Calculated properties

1. PtAu2 [C2/m, #12], uniaxial strain ∥ [100]: -2.4%: EAM (force field) (remark: without LO-TO splitting) top zone-centre optical mode 141 cm^-1
2. Cd2Zn2Se3Te [Pm]: hybrid DFT (HSE06) calculated Eg (direct) 1.636 eV
3. CsNaTiO3 [Cmcm]: MACE-MPA-0 (machine-learned potential) ΔEf -2.54 eV per atom
4. Nb4AsP3 [C2], -1.5% biaxial strain in the (001) plane: mBEEF DOS near EF (about ±0.2 eV) 0.100 states/eV per atom
5. Rh3Cu2In [P4/mmm]: rev-vdW-DF2 DOS near EF (about ±0.2 eV) 1.198 states/eV per atom, spin polarization ratio near the Fermi energy -23.92 %, largest local magnetic moment (spin contribution) 0.640 Bohr magnetons
6. YAgS2 [P3m1, #156]: DFT (LDA) calculated band gap Eg 1.89 eV
7. RbCrTeS [Cm, #8]: DFT (PBEsol) (remark: doubtful) electron band mass 0.40 m_0
8. TiSn3S4Se4 [P3m1, #156]: r2SCAN+D3(BJ) electron band mass 0.71 m_0
9. KAsF4 [C2, #5]: DFT (PBEsol) b lattice parameter 4.566 angstrom, lattice parameter c 6.237 angstrom, volumetric mass density 3.034 g cm⁻³, average distance d_avg from K to the 8 nearest atoms 2.835 angstrom
10. BaSr2HfSn2O9 [P3m1, #156]: MACE-MPA-0 (machine-learned potential) lowest optical-branch frequency at the BZ center (negative for an imaginary mode) -115.6 cm^-1
11. Au4SnPbSb4 [C2/m, #12]: DFT (PBEsol) ΔEf -0.05 eV per atom
12. Pd2AuZn3 [P4/mmm, #123]: AM05 DOS near EF (about ±0.2 eV) 0.295 states/eV per atom